| Compound | Symmetry | Case | Functional | Remark | Result | lab value |
|---|---|---|---|---|---|---|
| Sn₂Pb₃S₂Se₃ | R3̄m, No. 166 | - | DFT (PBE) | doubtful: the gap is so narrow that the bands may be crossed or inverted | calculated E_gap 0.1 eV | - |
| Sb₂Te₃ | - | nanosheet | r2SCAN meta-GGA | - | electron affinity (EA) 4.3 eV | - |
| As2Te3 | C2/m | neutral Te vacancy (site 1 of 3), 30-atom cell, As-rich | r2SCAN meta-GGA | doubtful: it includes the strain energy of another functional's geometry | energy of formation 1.4 eV | - |
| Ru3Ga | I4/mmm | - | rev-vdW-DF2 | doubtful: it includes the strain energy of another functional's geometry | E_f 0.0 eV per atom | - |
| GaNiRuTi(110) surface | P4mm, No. 99 | d_slab = 6.5 Å | PW91 | - | E_vac − EF 4.4 eV | - |
| Ba3Al2Si2 | Immm | (010) surface, 7.5 Å film | DFT (PBEsol) | - | average nearest-neighbor distance 2.896 Å; slab thickness between the outermost nuclei 5.365 Å; shortest nearest-neighbor distance 2.494 Å | - |
| Ti₃O₂(101̄1) surface | R3̄c, No. 167 | d_slab = 8.4 Å | r2SCAN meta-GGA | - | density of electronic states g(E) within roughly 0.2 eV on either side of the Fermi level 0.573 states/eV per atom | - |
| ZrBr₃ | P6₃/mcm, No. 193 | V_Br (q = 0) center, 24 atoms per supercell | DFT-LDA | doubtful | density of electronic states g(E) within roughly 0.4 eV on either side of the Fermi level 0.422 states/eV per atom | - |
| Sc₃La | Pm3̄m, No. 221 | - | DFT-LDA | - | mean atomic volume 25 Å³ per atom | - |
| ordered Zr₀.₅Ti₀.₅O₂ | Pmc2₁, No. 26 | Tiᵢ (q = 0) center, 24 atoms per supercell | DFT (PBEsol) | - | net μ_spin per cell 2 Bohr magnetons; largest on-site spin moment 0.631 Bohr magnetons | - |
| ordered In₀.₅Ga₀.₅As | P3m1, No. 156 | As_Ga (q = 0) center, 36 atoms per supercell | DFT (PBE) | - | mean outward relaxation of the nearest neighbours around the defect 0.103 Å; maximum host-atom displacement Δr_max 0.141 Å | - |
| InP(101̄0) surface | P6₃/mmc, No. 194 | d_slab = 6.7 Å | PET-OMat-S (machine-learned potential) | - | surface energy per unit area 0.5 J/m^2 | InP (F-43m): surface energy = 0.86 J/m² ((110) face, fracture surface energy) |